| formula | method | remark | lg(k_des/s⁻¹) at T = 200 °C | lg(k_des/s⁻¹) at T = 300 °C | lg(k_des/s⁻¹) at T = 400 °C |
|---|---|---|---|---|---|
| O2 adsorbed on the Si-terminated C54 TiSi2(111) surface | detailed balance with unit sticking on r2SCAN+rVV10//rev-vdW-DF2 | the same calculation in rev-vdW-DF2 missed its lab check on binding energies; some starts fell apart, so it may be short-lived | -8.1 | -3.9 | -1.0 |